DFT results

- As$_2$BGa$_2$Sb(100) slab [No. 44], 3.9 Å slab: r2SCAN surface energy 0.58 J/m²
- As$_2$PdY$_2$(11$\bar{2}$0) slab [No. 186], 4.2 Å slab: PBEsol surface energy 1.24 J/m²
- MnP-type RhSb(001) slab, 6.3 Å slab: r2SCAN+SOC (remark: doubtful: it includes the strain energy of another functional's geometry) surface energy 0.97 J/m²
- InTi$_8$(100) slab [No. 139], 8.9 Å slab: MACE-MPA-0 (machine-learned potential) surface energy 1.97 J/m²